Computed values

compound; space group; case; theory; remark; result
moly disilicide; I4/mmm; free-standing 0.56 nm diameter [100] nanowire, 6 atoms per repeat, as Mo2Si4, 300 K, current along the wire; r2SCAN; "not checked against measurements; partly reconstructed from the ideal cut"; "ballistic Landauer conductance at μ − E_F = -0.2 eV 2.56 G₀; ballistic Landauer conductance at μ − E_F = -0.1 eV 1.83 G₀; ballistic Landauer conductance at μ − E_F = +0.1 eV 1.61 G₀; ballistic Landauer conductance at μ − E_F = +0.2 eV 4.11 G₀"
NiSi2; Fm-3m; free-standing 0.81 nm diameter [110] nanowire, 15 atoms per repeat, as Ni5Si10, 300 K, current along the wire; RPBE on rescaled r2SCAN geometries; "not checked against measurements; run without spin, though it may be magnetic"; "ballistic conductance 4.09 G₀; ballistic conductance per unit area 0.598 ×10¹⁵ S/m²; ballistic conductance per unit area relative to bulk 1.00; electrical conductivity normalized to the bulk value for the same constant relaxation time 0.728"
copper; Fm-3m; free-standing 0.75 nm diameter [100] nanowire, 14 atoms per repeat, 300 K, current along the wire; r2SCAN; not checked against measurements; "ballistic Landauer conductance at μ − E_F = -0.2 eV 4.28 G₀; ballistic Landauer conductance at μ − E_F = -0.1 eV 5.71 G₀; ballistic Landauer conductance at μ − E_F = +0.1 eV 7.89 G₀; ballistic Landauer conductance at μ − E_F = +0.2 eV 7.74 G₀"
Ir; Fm-3m; free-standing 1.69 nm diameter [110] nanowire, 43 atoms per repeat, 300 K, current along the wire; RPBE on rescaled r2SCAN geometries; "not checked against measurements; the k-mesh may miscount a channel"; "ballistic conductance 45.7 G₀; ballistic conductance per unit area 1.54 ×10¹⁵ S/m²; ballistic conductance per unit area relative to bulk 0.773; electrical conductivity normalized to the bulk value for the same constant relaxation time 0.448"
TaAs; I41md; free-standing 1.01 nm diameter [100] nanowire, 16 atoms per repeat, as Ta8As8, 300 K, current along the wire; r2SCAN; "not checked against measurements; partly reconstructed from the ideal cut"; "ballistic Landauer conductance at μ − E_F = -0.2 eV 2.80 G₀; ballistic Landauer conductance at μ − E_F = -0.1 eV 2.06 G₀; ballistic Landauer conductance at μ − E_F = +0.1 eV 2.41 G₀; ballistic Landauer conductance at μ − E_F = +0.2 eV 2.37 G₀"
MoP; P-6m2; free-standing 0.95 nm diameter [2-1-10] nanowire, 16 atoms per repeat, as Mo8P8, 300 K, current along the wire; r2SCAN; "not checked against measurements; magnetic here, unlike the bulk, perhaps spuriously"; "ballistic Landauer conductance at μ − E_F = -0.2 eV 5.80 G₀; ballistic Landauer conductance at μ − E_F = -0.1 eV 5.18 G₀; ballistic Landauer conductance at μ − E_F = +0.1 eV 4.47 G₀; ballistic Landauer conductance at μ − E_F = +0.2 eV 5.24 G₀"
zirconium(III) nitride; Fm-3m; free-standing 0.62 nm diameter [111] nanowire, 20 atoms per repeat, as Zr10N10, 300 K, current along the wire; RPBE on rescaled r2SCAN geometries; "not checked against measurements; gapped, so only thermal carriers conduct and the value is very unsure"; "ballistic conductance 0.147 G₀; ballistic conductance per unit area 0.0371 ×10¹⁵ S/m²; ballistic conductance per unit area relative to bulk 0.0324; electrical conductivity normalized to the bulk value for the same constant relaxation time 0.0073"
cobalt metal; P63/mmc; free-standing 1.27 nm diameter [2-1-10] nanowire, 30 atoms per repeat, 300 K, current along the wire; PBEsol; "not checked against measurements; a lower magnetic state may have been missed; the k-mesh may miscount a channel"; "ballistic conductance 21.0 G₀; ballistic conductance per unit area 1.29 ×10¹⁵ S/m²; ballistic conductance per unit area relative to bulk 1.16; electrical conductivity normalized to the bulk value for the same constant relaxation time 1.11; percentage of ballistic conductance carried by majority-spin electrons 41 %"
TiSi2; Fddd; free-standing 1.32 nm diameter [010] nanowire, with a the shortest axis and c the longest, 81 atoms per repeat, as Ti27Si54, 300 K, current along the wire; PBEsol on rescaled r2SCAN geometries; "not checked against measurements; partly reconstructed from the ideal cut; the k-mesh may miscount a channel"; "ballistic Landauer conductance at μ − E_F = -0.2 eV 4.11 G₀; ballistic Landauer conductance at μ − E_F = -0.1 eV 3.91 G₀; ballistic Landauer conductance at μ − E_F = +0.1 eV 5.65 G₀; ballistic Landauer conductance at μ − E_F = +0.2 eV 5.37 G₀"
cobalt monoaluminide; Pm-3m; free-standing 0.66 nm diameter [110] nanowire, 12 atoms per repeat, as Al6Co6, 300 K, current along the wire; PBEsol; not checked against measurements; "ballistic Landauer conductance at μ − E_F = -0.2 eV 3.50 G₀; ballistic Landauer conductance at μ − E_F = -0.1 eV 4.06 G₀; ballistic Landauer conductance at μ − E_F = +0.1 eV 3.51 G₀; ballistic Landauer conductance at μ − E_F = +0.2 eV 3.15 G₀"
gold; Fm-3m; free-standing 1.32 nm diameter [100] nanowire, 32 atoms per repeat, 300 K, current along the wire; PBEsol + non-self-consistent spin-orbit coupling on rescaled r2SCAN geometries; not checked against measurements; "ballistic conductance 13.0 G₀; ballistic conductance per unit area 0.754 ×10¹⁵ S/m²; ballistic conductance per unit area relative to bulk 0.853; electrical conductivity normalized to the bulk value for the same constant relaxation time 0.659"
titanium monosilicide; Pnma; free-standing 0.42 nm diameter [100] nanowire, 6 atoms per repeat, as Ti3Si3, 300 K, current along the wire; PBEsol on rescaled r2SCAN geometries; "not checked against measurements; partly reconstructed from the ideal cut"; "ballistic Landauer conductance at μ − E_F = -0.2 eV 0.916 G₀; ballistic Landauer conductance at μ − E_F = -0.1 eV 0.319 G₀; ballistic Landauer conductance at μ − E_F = +0.1 eV 0.370 G₀; ballistic Landauer conductance at μ − E_F = +0.2 eV 0.947 G₀"